First-principles data

Task: estimate the r2SCAN+rVV10 result for SrTe₂ (Pnma).
Answer: hydrostatic pressure coefficient of the energy gap 26.5 meV/GPa, computed hydrostatic deformation potential of the gap (dE_g/dlnV) -1.06 eV, computed dE_g^dir/d ln V -0.66 eV and bulk modulus 40.0 GPa

Task: estimate the r2SCAN+rVV10 result for CuC10N3H9Cl2 (C2).
Answer: hydrostatic pressure coefficient of the energy gap -40.9 meV/GPa, computed hydrostatic deformation potential of the gap (dE_g/dlnV) 0.57 eV, computed dE_g^dir/d ln V 0.86 eV and bulk modulus 13.8 GPa

Task: estimate the r2SCAN+rVV10 result for AgSO3F (C2/m).
Answer: hydrostatic pressure coefficient of the energy gap -13.4 meV/GPa, computed hydrostatic deformation potential of the gap (dE_g/dlnV) 0.34 eV, computed dE_g^dir/d ln V 0.03 eV and bulk modulus 25.8 GPa

Q: What does r2SCAN+U give for Sr6Fe5O15 (P1)?
A: The hydrostatic pressure coefficient of the energy gap is 3.2 meV/GPa, the computed hydrostatic deformation potential of the gap (dE_g/dlnV) is -0.31 eV, the computed dE_g^dir/d ln V is -0.11 eV, the logarithmic volume derivative of the magnetic moment is 0.22 and the bulk modulus is 95.8 GPa.